initially bare MgO(100), then modified (O replaced by 2 F: 0.7 per nm²), recoil ejection of F from the surface, kick along the outward normal to the F atom, which has 5 F-Mg bonds to the surface and lies 1.86 Å below the highest atom, 1.41 nm² cell at 0 K, one trajectory after a recoil of 15.3 eV
functional: r2SCAN molecular dynamics
rise of the F (at 4.37 fs): 0.54 Å
rise of the F (at 9.06 fs): 1.07 Å
rise of the F (at 13.37 fs): 1.50 Å
rise of the F (at 19.73 fs): 2.07 Å
rise of the F (at 25.43 fs): 2.53 Å
rise of the F (at 32.48 fs): 3.04 Å